Formula  Space group  Theory  Bulk modulus [GPa]
Ac1 K1 Te2  R-3m  r2SCAN+rVV10  27
Hf10 N20 Y9  P-1  r2SCAN meta-GGA  207
Na2 O10 Sr4  C2/m  r2SCAN meta-GGA  73
Fe1 In1 O6 Te1  P321  r2SCAN+rVV10  179
Cl6 K2 Pa1  P21/c  r2SCAN+rVV10  12
Ac1 S3 Y1  Pnma  r2SCAN+rVV10  72
Hf6IrGa2  Cmcm  r2SCAN meta-GGA  126
Ba2 Ir1 K1 O6  P21/c  r2SCAN+rVV10  79
NiVO3  P-1  r2SCAN meta-GGA  200
Cl1 O4 Sr2 Ta1  Pbcm  r2SCAN meta-GGA  51
Hf15MoC16  P63/mmc  r2SCAN meta-GGA  252
Ca5Sc2O8  C2/m  r2SCAN meta-GGA  115
Nb3 O6 Ti1  R-3  r2SCAN meta-GGA  164
O4 Ti1 Tl4  I41/a  r2SCAN+rVV10  12
La1 N2 W1  Pnma  r2SCAN meta-GGA  113
ZrTiCu2GeSi  I4mm  r2SCAN meta-GGA  147